First-principles data

Q: What does ωB97M-V//r2SCAN+rVV10 give for AlMe3 adsorbed on amorphous Ta2O5 with 4.7 OH per nm² (intact molecule, surface coverage 0.79 nm^-2) (remark: not checked against measurements; one small patch, and a learned potential made the glass; the surface is metastable, as it has a lower form)?
A: The adsorption energy (against half a free Al2Me6 molecule) is -1.26 eV.

Q: What does PBEsol give for the band of the O-H stretch of OH bonded to Si (one mode per cell) at the reacting site after the step O-HfCl3* + N2H4 → O-HfCl2(NHNH2)* + HCl (earlier: HfCl4 binds at O-H and loses Cl as HCl) on low-cristobalite SiO₂(101) (single-silanol coverage: 4.9 nm⁻²) (in-plane cell area of 1.6 nm²) (remark: the product may have lower forms)?
A: The mean length of the stretching bonds is 0.976 Å.

Task: estimate the transition-state theory on rev-vdW-DF2//r2SCAN+rVV10 result for the reaction EtSH → C2H5S* + H* (by C-H scission; EtSH = ethanethiol) on bare Mo(110) (1.12 nm² cell, gas at 10 Pa) (remark: this method missed its lab check on sticking probabilities; with estimated vibrations).
Answer: log10 of the rate constant of the reaction from the adsorbed state in s⁻¹ (250 °C) 7.1

Q: What does a collision-limit estimate on r2SCAN-D4//PBE0-D3(BJ) give for the gas-phase reaction SnMe3Br → SnMe3 + Br (remark: not checked against measurements)?
A: The log10 of an upper bound on the high-pressure rate constant in s⁻¹ (200 °C) is -22.6, the log10 of an upper bound on the high-pressure rate constant in s⁻¹ (300 °C) is -15.8 and the log10 of an upper bound on the high-pressure rate constant in s⁻¹ (400 °C) is -10.9.

Q: What does rev-vdW-DF2//r2SCAN+rVV10 give for the reaction CH4(g) → CH3* + H* (dissociative adsorption; CH3 goes to the Ga rest atom and H to the Ga adatom) at an adatom and the nearest rest atom (bare Ga and bare Ga) on clean GaN(0001)-(2×2) with Ga adatoms (A = 1.05 nm² per surface cell) (remark: r2SCAN+rVV10 missed its lab check on barriers)?
A: The activation barrier (from the adsorbed state) is 1.14 eV, the transition-state energy (relative to the separated reactants) is 1.02 eV, the reverse barrier is 1.76 eV and the overall barrier (largest rise from any state to a later one) is 1.14 eV.

Q: What does rev-vdW-DF2 give for Ni(dmap)2 adsorbed on Ni(111) (dmap: 1-dimethylamino-2-propoxide)?
A: The longest C-N bond length within the adsorbate is 1.48 Å.

Task: estimate the CCSD(T)//ωB97X-D3(BJ) result for the gas-phase dissociative ionization e⁻ + InOBr → InBr + O⁺ + 2 e⁻ (remark: not checked against measurements).
Answer: thermochemical threshold energy at 0 K 15.79 eV

Task: estimate the RPBE//r2SCAN+rVV10 result for an inhibitor layer of 3-hexyne (bound by hexyne → C6H9* + H*) on clean (001) surface of C54-TiSi₂ (A = 1.57 nm² per cell) (remark: r2SCAN+rVV10 missed its lab check on layers' densities and losses; the slab has a lower form).
Answer: saturation coverage (until sites run out or further molecules gain over 1.9 eV less than the first) 2.6 molecules per nm²

Task: estimate the r2SCAN+rVV10//rev-vdW-DF2 result for the reaction of adsorbed Ta(NH₂)Cl₃ with adsorbed H to form adsorbed Ta(NH₂)Cl₂ and HCl on the N-terminated (101̄1) surface of ε-TaN (remark: the same calculation in rev-vdW-DF2 missed its lab check; the saddle is mainly another motion than the bond's breaking; a reactant or product has no intact minimum).
Answer: activation barrier from the separately adsorbed reactants 3.31 eV

Task: estimate the ωB97M(2) with measured sublimation enthalpies and rev-vdW-DF2's formation energy of the solid result for the reaction 3 Ir(acac)(CO)2(g) + 5 SiH3N(CH3)2(g) → Ir3Si5(s) + 3 CH3C(O)CHCCH2(g) + 2 CH3NCH2(g) + 3 HCN(g) + 9 CO(g) + 35/2 H2(g) (acac: acetylacetonate) (remark: the same calculation in ωB97M-V missed its lab check).
Answer: reaction enthalpy at 298 K 16.20 eV

Q: What does rev-vdW-DF2 give for solid Mn(C5H4tBu)2 (molecular solid, P21/c, 2 f.u. per primitive cell) (remark: this method missed its lab check on differences between like compounds; this functional's sublimation energies depend on the pseudopotentials)?
A: The static sublimation energy (no vibrations) is 111.1 kJ/mol, the sublimation enthalpy at 298 K (estimated as the static energy minus 2RT) is 106.2 kJ/mol, the energy to separate the crystal into unrelaxed molecules is 118.9 kJ/mol and the energy change of a free molecule on relaxing from its shape in the crystal is -7.8 kJ/mol.

Task: estimate the transition-state theory on ωB97M-V//r2SCAN+rVV10 result for AsH3 adsorbed on Si(110), with one H on each top Si atom (1.25 nm² cell) (remark: not checked against measurements).
Answer: log10 of the rate constant of molecular desorption in s⁻¹ (150 °C) 12.9

Task: estimate the r2SCAN result for a Zn atom (bonded to 5 O at 1.99 to 2.36 Å) in amorphous In-Zn oxide (In:Zn = 1:5) (defect-free, quenched sample 1) (remark: such values missed their lab check; a learned potential made the glass).
Answer: quadrupole coupling C_Q of ⁶⁷Zn 25.8 MHz and field-gradient asymmetry η 0.50

Q: What does ωB97M-V//ωB97X-D3(BJ) give for gaseous InMe(NH2) (name: amido(methyl)indium) (remark: a structure keeps a stray imaginary mode)?
A: The In 5s share of the extra electron's orbital in the relaxed anion is 35 %, the In 5p share of the extra electron's orbital in the relaxed anion is 30 %, the C 2p share of the extra electron's orbital in the relaxed anion is 18 %, the H 1s share of the extra electron's orbital in the relaxed anion is 4 %, the share of the extra electron's orbital in the relaxed anion that lies outside the free atoms' occupied shells is 6 % and the root-mean-square radius of the extra electron's orbital in the relaxed anion is 2.2 Å.

Task: estimate the B3LYP-D4/C-PCM result for the second intermediate in the aqueous cleavage of the Si-O bond of Si(OSiH3)2(OH)-OH (a cluster model of SiO2) by HF2⁻ (3 further explicit waters, etchant at 1 mol/L, associative path; at this point: adduct).
Answer: Si-O distance (bond to the leaving group) 1.877 Å, Si-F distance (new bond) 1.721 Å and angle between the new bond and the bond to the leaving group 176 degrees

Task: estimate the r2SCAN result for Ti on Cu's site at the top of the slip by 1/2[1-10] on (110) in Cu (Fm-3m).
Answer: Bader charge of Ti (on the site nearest the fault plane) 1.39 e, distance from Ti to its nearest atom (on the site nearest the fault plane) 2.391 Å, Bader charge of Ti (far from the fault) 1.38 e, distance from Ti to its nearest atom (far from the fault) 2.565 Å and relaxation volume (far from the fault) 5.1 Å³